Calculated properties

1. palladium metaarsenate (space group P3̄1m), +1% (101̄0) biaxial strain: LAK density of states N(E) averaged over approximately E_F ± 0.2 eV 0.456 states/eV per atom
2. TaTi₃C₂Ge₂ (space group Pmm2), under uniaxial strain of +0.8% in the [001] direction: DFT-PBEsol (remark: doubtful: the average over energy may be far from the value at the Fermi level itself, and can even change the other way) density of states N(E) averaged over approximately E_F ± 0.2 eV 0.571 states/eV per atom
3. Fe₂PtAl₃ (space group P4/mmm), under uniaxial strain of +1% in the [100] direction: r2SCAN+rVV10 density of states N(E) averaged over approximately E_F ± 0.2 eV 0.584 states/eV per atom, near-E_F spin polarization -50.13 %, maximum local spin moment 0.296 μB
4. TaNb₃Mo₃Al (space group R3): DFT-PBEsol density of states N(E) averaged over approximately E_F ± 0.2 eV 0.600 states/eV per atom
5. rock-salt yttrium monosulfide (space group Fm3̄m): GW (G0W0 from PBE) density of states N(E) averaged over approximately E_F ± 0.2 eV 0.443 states/eV per atom, mean magnitude of the group velocity on the Fermi surface 8.925 10⁵ m/s
6. PtPd3Ga4 (space group R3): hybrid DFT (HSE06) density of states N(E) averaged over approximately E_F ± 0.2 eV 0.182 states/eV per atom
7. LaPdAuSn₂ (space group P4/nmm), uniaxial strain ∥ [110]: +1.5%, transverse dimensions constant: MVS density of states N(E) averaged over approximately E_F ± 0.2 eV 0.382 states/eV per atom
8. MgCrRh₂ (space group P4/mmm): DFT-PBEsol density of states N(E) averaged over approximately E_F ± 0.2 eV 0.864 states/eV per atom, mean magnitude of the group velocity on the Fermi surface 2.195 10⁵ m/s, near-E_F spin polarization 74.22 %, Hill shear modulus 64.04 GPa, Young's modulus (Voigt–Reuss–Hill average) 169.7 GPa, C11 242.1 GPa
9. Rh₄NiCu₅ (space group P3m1): DFT-PBEsol density of states N(E) averaged over approximately E_F ± 0.2 eV 1.038 states/eV per atom, near-E_F spin polarization -13.42 %, maximum local spin moment 0.641 μB
10. Pt2Li (space group Fd-3m): SCAN+rVV10 density of states N(E) averaged over approximately E_F ± 0.2 eV 0.336 states/eV per atom
11. Hf₂NbSe₂Te₄ (space group P3m1), +1.5% (0001) biaxial strain: MN12-SX density of states N(E) averaged over approximately E_F ± 0.2 eV 0.261 states/eV per atom
12. HfTiSi (space group P4/nmm): DFT (LDA) density of states N(E) averaged over approximately E_F ± 0.2 eV 0.669 states/eV per atom
13. Co₂AuSn₄ (space group R3̄m), P = 2.5 GPa: DFT (LDA) density of states N(E) averaged over approximately E_F ± 0.2 eV 0.508 states/eV per atom
14. MoIrCo (space group P21/m): DFT-PBEsol density of states N(E) averaged over approximately E_F ± 0.2 eV 0.887 states/eV per atom, Hill shear modulus 152.7 GPa, Young's modulus (Voigt–Reuss–Hill average) 395.2 GPa, Poisson's ratio ν_H in the Hill approximation 0.294, polycrystalline longitudinal sound velocity 5.967 km s⁻¹, polycrystalline shear wave velocity 3.224 km s⁻¹
15. Ru₅Co₃PtNi (space group P4mm), constrained to the Fe₅Co₃PtNi lattice: LDA (VWN) density of states N(E) averaged over approximately E_F ± 0.2 eV 1.302 states/eV per atom, near-E_F spin polarization -16.45 %, maximum local spin moment 0.861 μB
16. TiTaNbCo (space group F4̄3m): DFT (r2SCAN) density of states N(E) averaged over approximately E_F ± 0.2 eV 1.024 states/eV per atom, Hill shear modulus 63.82 GPa, Young's modulus (Voigt–Reuss–Hill average) 171.5 GPa, C11 308.6 GPa, C12 119.5 GPa, C44 48.83 GPa